Simulation summary

r²SCAN gives CaPdCd2 (space group Pnma) a density of 6.90 g/cm³, an energy above competing phases of -15 meV/atom, a cohesive energy of 2.61 eV/atom and a states at Fermi level of 0.48 per eV per atom.